First-principles data

formula; case; theory; remark; rise of the HfF4 (at 14.78 fs) [Å]; rise of the HfF4 (at 29.65 fs) [Å]; rise of the HfF4 (at 47.9 fs) [Å]; rise of the HfF4 (at 64.85 fs) [Å]; rise of the HfF4 (at 85.54 fs) [Å]; rise of the HfF4 (at 108.88 fs) [Å]
m-HfO2(001), bare and reconstructed, then with O replaced by 2 F at 11.4 per nm²; recoil ejection of HfF4 from the surface, one trajectory at a recoil energy of 19.1 eV, collective outward-normal kick to HfF4 including bridging ligands, 2 Hf-O, 1 Hf-F and 4 F-Hf surface bonds, Hf 1.22 Å below the highest atom, 1.06 nm² cell, 0 K; r²SCAN molecular dynamics; may be off, as the trajectory didn't conserve energy well; 0.55; 1.04; 1.57; 2.01; 2.51; 3.02